DFT results

| Formula | Symmetry | Method | Result |
|---|---|---|---|
| SrMg5Ge3 | P4/nmm | r2SCAN | E_form -0.45 eV/atom |
| Mg2Ge3O8 | C2/m | r2SCAN | bulk modulus B 162 GPa |
| Fe2Pd2Pt intermetallic | I4/mmm | r2SCAN | magnetization M 1.47 μB per atom |
| strontium cobalt phosphide (Sr5CoP4) | P-1 | r2SCAN | cell volume per atom 27.7 Å^3/atom |